According to DFT (r2SCAN), InZnGaAl2 [I4mm] has a volume of 19 Å³/atom.

According to SevenNet-0 (machine-learned potential), CdB2GeO6 [R-3] (remark: without LO-TO splitting) has a highest zone-center phonon frequency of 1186 cm-1.

According to DFT (r2SCAN), NiZnSi [Imma] has a density of 6.109 g/cm³, a mean distance to the nearest neighbour of 2.382 Å, a lattice constant a of 5.228 Å, a lattice constant b of 5.443 Å, a lattice constant c of 5.815 Å and a mean distance from the Si site to its 10 nearest neighbours of 2.601 Å.

According to DFT (r2SCAN), WMoSn [I4/mmm] (biaxial ε∥ = -0.5%, (001) plane) has a lowest optical phonon at the zone centre (negative if imaginary) of 66.63 cm⁻¹.

According to PBEsol+D3(BJ)-ATM+SOC, Fr2TlInBr6 [Fm-3m] has a hole mass (harmonic mean over directions) of 0.499 m_e, a shear modulus (Hill average) of 7.78 GPa, a Young's modulus (Hill average) of 20.92 GPa, an elastic constant C11 of 48.59 GPa and an elastic constant C12 of 9.41 GPa.

According to mBEEF, Hf2SiGeO8 [I-4m2] has a volume of 11 Å³/atom.

According to r2SCAN+D4, monoclinic Cu2SiS3 [Cc] (remark: without LO-TO splitting) has a highest zone-center phonon frequency of 559 cm-1.

At the DFT (r2SCAN) level, Pt8Ag [I4/mmm] shows a density of 19.95 g/cm³, a mean distance to the nearest neighbour of 2.790 Å, a lattice constant a of 8.377 Å, a lattice constant c of 3.960 Å and a mean distance from the Ag site to its 12 nearest neighbours of 2.795 Å.

At the DFT (LDA) level, YV2Ga2 [I4/mmm] (P = 5 GPa) shows a volume of 16 Å³/atom.

According to DFT (r2SCAN), PbSc2RuO6 [R3] (remark: doubtful: two programs disagree under PBEsol) has a largest spin moment on one atom of 1.275 μB.

At the DFT-PBEsol level, CaBe2As2 [P-3m1] (remark: without LO-TO splitting) shows a highest zone-center phonon frequency of 469 cm-1.

At the RS-DDH level, α-LiIO3 (P = 2.5 GPa) shows a computed smallest direct gap of 5.860 eV.

At the DFT-PBEsol level, In2Al2Sb3As [P-4m2] (remark: without LO-TO splitting) shows a highest zone-center phonon frequency of 327 cm-1.

According to rVV10, RhNi2Mg3 [P4/mmm] has a volume of 15 Å³/atom.

According to WC, In3AlAs4 [P-4m2] (remark: doubtful: the gap is so narrow that the bands may be crossed or inverted) has a computed smallest direct gap of 0.019 eV.

According to WC, Rb3AuI4 [Cmmm] has a computed smallest direct gap of 2.619 eV.

At the TM level, NbAu4 [I4/m] ([001] axis strained uniaxially by -1.6%) shows a density of states within about 0.2 eV of the Fermi level of 0.987 states/eV per atom, an energy relative to the unstrained cell of 1.011 meV/atom and a uniaxial stress, positive in tension of -0.923 GPa.

At the SevenNet-l3i5 (machine-learned potential) level, KNa2POS3 [Cm] (P = 1.5 GPa) shows a volume of 21 Å³/atom.

According to PET-OMat-S (machine-learned potential), CdSnAs2 [P-4m2] (biaxial ε∥ = +2.4%, (001) plane) has a volume of 30 Å³/atom.

According to DFT-PBEsol, VAu [Cmmm] has a density of states within about 0.2 eV of the Fermi level of 1.131 states/eV per atom, a mean Fermi velocity of 2.493 10⁵ m/s, a Drude plasma energy (mean over directions) of 4.326 eV and a resistivity times mean free path, ρλ (mean over directions) of 8.382 10⁻¹⁶ Ω m².

At the TASK level, MgGeZn2S4 [Pmm2] shows a hole mass (harmonic mean over directions) of 0.853 m_e.

According to DFT-PBEsol, CuSnBi [F-43m] has a volume of 24 Å³/atom.

At the DFT (LDA) level, MgPd2Ga [P4/mmm] shows a volume of 14 Å³/atom.

At the LAK level, In2GaP2Sb [I-4m2] shows a mean electron effective mass of 0.08 m_e.